Calculated properties

Within PBEsol, the (010) surface of HoH2O2Cl in P21/m (5.4 Å film) is found to have a distance between the film's outermost nuclei of 6.102 Å and a shortest distance between two atoms of 0.970 Å.

Within HSE06, substitutional manganese on the chromium site in Al5Cr in C2/c (1 of 6 replaced) is found to have a density of states within about 0.4 eV of the Fermi level of 0.403 states/eV per atom, a spin polarisation near the Fermi level of -2.17 %, a net spin moment of the cell of 20.07 μB and a largest spin moment on one atom of 4.025 μB.

a (001)-oriented HT-GePtTi surface in Pnma (7.5 Å slab) was studied in r²SCAN, where its calculated band gap equals 0.0 eV.

a (100)-oriented GaPdRh surface in I4mm (11.6 Å slab) was studied in r²SCAN, where its density of states within about 0.2 eV of the Fermi level equals 0.666 states/eV per atom.

a (100)-oriented ordered Ge0.8Si0.2 surface in C2/m (film thickness: 17.2 Å, termination: H) was studied in vdW-DF (remark: doubtful: it includes the strain energy of another functional's geometry), where its surface energy relative to the bulk and H2 molecules equals 0.457 J/m².

Within r2SCAN-L, substitutional cadmium on the gold site in AuBe12 in I4/mmm (1 of 4 replaced) (remark: doubtful: it includes the strain energy of another functional's geometry) is found to have a substitution energy of 1.1 eV.

Within HSE06+D3, a two-dimensional (2D) nanosheet of O4PtSn in C2/m (3L) is found to have an ionization energy of 8.7 eV.

Within r²SCAN, substitutional nitrogen on the oxygen site in HgO2Rb2 in I4/mmm (1 of 18 replaced) is found to have a net spin moment of the cell of 1 μB and a largest spin moment on one atom of 0.749 μB.

a (10-11)-oriented AlTi3 surface in P63/mmc (13.5 Å slab) was studied in r2SCAN+D3(BJ)-ATM, where its work function equals 4.0 eV.

Sc2Pt10SbAs in I4/mmm was studied in vdW-DF3-opt1, where its formation energy equals -0.7 eV/atom.

Fe6Ge4Sc in R-3m was studied in r²SCAN (remark: not the ground state), where its net magnetic moment equals 1.4 μB/atom.

Within HSE06+D3, ScSb3Se4Te2 in Pm is found to have a volume of 28 Å³/atom.

A neutral hafnium antisite on the zirconium site (site 1 of 4) in Hf3N8TiZr4 in Cm (48-atom supercell) was studied in r²SCAN, where its density of states within about 0.4 eV of the Fermi level equals 0.330 states/eV per atom.

The (110) surface of Zr3GeO in Cmcm (13.4 Å film) was studied in HSE06, where its work function equals 3.6 eV.

Within PBEsol, a neutral vacancy on the indium sublattice (next to 8 Hf and 4 In) in Hf5In3 in Cmmm (32-atom supercell) is found to have a density of states within about 0.4 eV of the Fermi level of 0.821 states/eV per atom.

a (101)-oriented Rh2W surface in I41/amd (7.6 Å slab) was studied in LDA, where its work function equals 4.9 eV.